Within PET-OMAD-S (machine-learned potential), a (10-10)-oriented AlMg$_{2}$Pd$_{4}$Y surface in R-3m (3.9 Å thin film) is found to have a γ$_{surf}$ of 1.32 J m-2. Arsenic on the silicon site ($\mathrm{As_{Si}}$) (next to 6 Mo, 3 Si and 1 Ti) in Mo$_{4}$Si$_{5}$Ti$_{2}$ in C2/c (site fraction 1/20) was studied in LDA (remark: doubtful: it includes the strain energy of another functional's geometry), where its energy of substitution equals 0.91 eV. a (100)-oriented ordered Cd$_{0.8}$Hg$_{0.2}$S$_{0.2}$Se$_{0.8}$ surface in Imm2 (6.4 Å thin film) was studied in r2SCAN, where its theoretical energy gap equals 1.49 eV. Within LAK, a neutral Sn vacancy in SnSi2N4 in Cc (28-atom cell) is found to have a total spin magnetic moment of the cell of 4 Bohr magnetons and a maximum local spin moment of 0.625 Bohr magnetons. Within M06-HF, ordered KSbSe$_{0.5}$Te$_{1.5}$ in P1 is found to have a theoretical largest energy gap near the Fermi level of 6.052 eV and a theoretical electronic gap between occupied and empty levels of 6.052 eV. ordered In$_{0.5}$Al$_{0.25}$Ga$_{0.25}$S$_{0.25}$Se$_{0.75}$ in Pm was studied in HSE06+D3(BJ), where its enthalpy of mixing ΔH$_{mix}$ from the Pm end members In$_{2}$Ga$_{2}$SSe$_{3}$ and In$_{2}$Al$_{2}$SSe$_{3}$ equals -5.586 meV atom⁻¹. CoGe$_{2}$ (cobalt digermanide) in I4/mcm was studied in PBEsol, where its density of states N(E) averaged over approximately E$_{F}$ ± 0.2 eV equals 0.423 states/eV per atom. ordered Zr$_{0.5}$Ti$_{0.5}$NiSi in Amm2 was studied in PBEsol, where its atomic volume equals 14.4 A^3/atom. Within r2SCAN, the neutral lanthanum vacancy ($\mathrm{V_{La}}$) in LaRhSb$_{2}$ in C2/m (32-atom supercell) is found to have an average outward relaxation of the first-neighbor shell around the defect of -0.045 Å and a maximum change in position of a host atom of 0.104 Å. Br$_{3}$CsPd in C2/c was studied in r2SCAN, where its formation energy from the elements equals -1.21 eV per atom. The neutral tellurium vacancy ($\mathrm{V_{Te}}$) (site 4 of 5) in InSb$_{3}$SeTe$_{5}$ in R3m (40-atom supercell) was studied in r2SCAN+D3(BJ), where its density of states N(E) averaged over approximately E$_{F}$ ± 0.4 eV equals 0.193 states/eV per atom. Within PBEsol, HLa$_{2}$LiO$_{3}$ in Immm is found to have an atomic volume of 12.1 A^3/atom. a (11-20)-oriented ordered Cs$_{0.2}$Rb$_{0.8}$I surface in R-3m (10.4 Å thin film) was studied in LDA, where its ionization potential equals 5.42 eV. Within r2SCAN, the (110) surface of Zr5In3 in Fmmm (12.7 Å film) is found to have a density of states N(E) averaged over approximately E$_{F}$ ± 0.2 eV of 1.102 states/eV per atom. Within PBEsol, a (110)-oriented Co$_{3}$Ga$_{2}$V surface in P4/mmm (3.8 Å thin film) is found to have a γ$_{surf}$ of 2.10 J m-2. Within PET-OMAD-S (machine-learned potential), a (001)-oriented GeHfPt surface in Pnma (11.5 Å thin film) is found to have a γ$_{surf}$ of 2.06 J m-2.